Calculated properties

## amorphous HfO2 with 6.7 OH/nm², reaction O-H* + HfCp(OMe)3 → O-Hf(C5H5)(OMe)2* + MeOH (HfCp(OMe)3 = (cyclopentadienyl)trimethoxohafnium) at a full inhibitor layer of (dimethylamino)trimethylsilane (bound by SiMe3(NMe2) + H* → SiC3H9* + C2H7N; 2.5 per nm²), in-plane cell area 1.19 nm²
optB88-vdW//r2SCAN+rVV10 results
remark: not checked against measurements; one patch of a glass that a learned potential made
ETS − E(separated reactants): 0.01 eV
activation energy Ea referenced to the adsorbed state: 1.16 eV
TS energy on the inhibited surface relative to that on the uninhibited surface, each at its best site: 1.87 eV
reaction energy from the separated reactants to the adsorbed products: -0.15 eV
overall reaction energy, separated reactants to separated products: -0.06 eV

## bare W(110), reaction Hf(NMe2)4 → Hf(NMe2)3* + NMe2* (Hf(NMe2)4 = tetrakis(dimethylamido)hafnium) at a full inhibitor layer of pinacolborane (bound by HBpin → BC6H12O2* + ½ H2; 2.7 per nm²), 1.48 nm² cell
optB88-vdW//r2SCAN+rVV10 results
remark: not checked against measurements; from a constrained structure, not a true saddle; the inhibitors move aside, over an unknown barrier
ETS − E(separated reactants): 4.14 eV
activation energy Ea referenced to the adsorbed state: 5.12 eV
TS energy on the inhibited surface relative to that on the uninhibited surface, each at its best site: 7.11 eV

## clean Cu(111) surface, reaction AlHMe2 → AlHMe* + Me* (AlHMe2 = hydridodimethylaluminium) at a full inhibitor layer of aniline (bound by aniline → C6H6N* + ½ H2; 5.4 per nm²), in-plane cell area 1.48 nm²
r2SCAN+rVV10 results
remark: not checked against measurements; an inhibitor lifts off the surface, over an unknown barrier; from a constrained structure, not a true saddle; includes a rearrangement of the surface; other bonds change too; the inhibitors move aside, over an unknown barrier; the top may be a constrained point on the way into the layer
ETS − E(separated reactants): 0.40 eV
TS energy on the inhibited surface relative to that on the uninhibited surface, each at its best site: 1.72 eV

## amorphous SiO2 with 4.1 OH/nm², reaction O-H* + Ru(EtCp)2 → O-Ru(EtCp)* + EtCpH (Ru(EtCp)2 = bis(ethylcyclopentadienyl)ruthenium) at a full inhibitor layer of (dimethylamino)dimethyl(octyl)silane (bound by SiMe2(nOct)(NMe2) + H* → SiC10H23* + C2H7N; 2.8 per nm²), in-plane cell area 1.45 nm²
r2SCAN+rVV10 results
remark: not checked against measurements; from a constrained structure, not a true saddle; one patch of a glass that a learned potential made; the slab has a lower form
ETS − E(separated reactants): 6.64 eV
activation energy Ea referenced to the adsorbed state: 7.71 eV

## bare TiN(100), reaction [C4H11Si]* + Ru(tmm)(CO)3 → [C4H11Si]Ru(tmm)(CO)2* + CO (Ru(tmm)(CO)3 = tricarbonyl(trimethylenemethane)ruthenium) at a full inhibitor layer of butylsilane (bound by SiH3(nBu) → SiC4H11* + ½ H2; 5.6 per nm²), less one molecule per cell,, 1.78 nm² cell
rev-vdW-DF2//r2SCAN+rVV10 results
remark: not checked against measurements; from a constrained structure, not a true saddle
ETS − E(separated reactants): 4.35 eV
activation energy Ea referenced to the adsorbed state: 4.81 eV

## bare Ru(0001), reaction Ru(tmm)(CO)3 → Ru(tmm)(CO)2* + CO* (Ru(tmm)(CO)3 = tricarbonyl(trimethylenemethane)ruthenium) at a full inhibitor layer of 1,2-ethanedithiol (bound by ethanedithiol → C2H5S2* + ½ H2; 3.2 per nm²), less one molecule per cell,, 1.57 nm² cell
r2SCAN+rVV10 results
remark: not checked against measurements; an unconfirmed saddle; other bonds change too
ETS − E(separated reactants): -1.66 eV
activation energy Ea referenced to the adsorbed state: 1.34 eV
TS energy on the inhibited surface relative to that on the uninhibited surface, each at its best site: 2.28 eV

## amorphous Si2N2O with 1.7 NH2, 3.4 OH and 3.4 NH per nm², reaction O-H* + Hf(NMe2)4 → O-Hf(NMe2)3* + HNMe2 (Hf(NMe2)4 = tetrakis(dimethylamido)hafnium) at a full inhibitor layer of (dimethylamino)trimethylsilane (bound by SiMe3(NMe2) + H* → SiC3H9* + C2H7N; 2.5 per nm²), less one molecule per cell,, 1.18 nm² cell
optB88-vdW//r2SCAN+rVV10 results
remark: not checked against measurements; its edge-sharing tetrahedra may be unusually reactive; one patch of a glass that a learned potential made; the slab has a lower form
ETS − E(separated reactants): -0.48 eV
activation energy Ea referenced to the adsorbed state: 0.65 eV
TS energy on the inhibited surface relative to that on the uninhibited surface, each at its best site: 1.03 eV
reaction energy from the separated reactants to the adsorbed products: -1.51 eV
overall reaction energy, separated reactants to separated products: -0.80 eV